DFT results

P interstitial migration in zirconium disilicide in Cmcm, no. 63 (equilibrium configuration P replacing Si (host Si ejected), highest transition state on the [100] path, P with 5 Si and 2 Zr nearest neighbours) was studied in r2SCAN, where its net Bader charge of phosphorus equals -1.79 e and its P Bader volume equals 18.1 Å3.
Within r2SCAN, a pair made of Si substituting for Ga and N substituting for P in zinc-blende gallium(III) phosphide (charge state -1) is found to have a 2-atom average of the P net atomic charge (Bader) at 2.6 Å from the defect center of -0.90 e, a Bader charge on a single P atom at 2.7 Å from the defect centre of -0.75 e, a 2-atom average of the Ga net atomic charge (Bader) at 2.8 Å from the defect center of 1.01 e, a Bader charge on a single Ga atom at 2.9 Å from the defect centre of 0.64 e, a 4-atom average of the Ga net atomic charge (Bader) at 4.0 Å from the defect center of 0.78 e and a 2-atom average of the P net atomic charge (Bader) at 4.1 Å from the defect center of -0.80 e.
Within r2SCAN on r2SCAN+rVV10 geometries, a P atom (bonded to 4 Ta of the surface) of reacted PH3 (split into P (on Ta) and 3 × H (on Ta)) on pristine Ta(110) (adsorbate coverage of 0.81 per nm²) (remark: other products may be lower) is found to have a P Bader charge (ground state) of -1.05 e, a Bader atomic charge q(P) in the core-hole final state, hole charge counted of -1.05 e and an adsorbate Bader electron gain in the core-hole state (overstates charge transfer) of 1.00.
Within r2SCAN, P trapped at a vacancy of N in TaN in P-62m (P next to 5 Ta and 2 N) is found to have a net Bader charge of phosphorus of -1.28 e and a P Bader volume of 15.3 Å3.
Decohesion at a (100) layer of phosphorus atoms substituting for copper in copper in Fm3̄m, no. 225 (phosphorus sheet concentration 3.92/nm², equivalent to 1 in every 4 primitive planar cells, neutral supercell, split at an interlayer distance of 1.79 Å and then relaxed, P on the exposed face) was studied in r2SCAN, where its net Bader charge of phosphorus equals -0.58 e, its minimum P-Cu distance equals 2.492 angstrom and its z(P) − z(topmost host atom) equals -0.02 angstrom.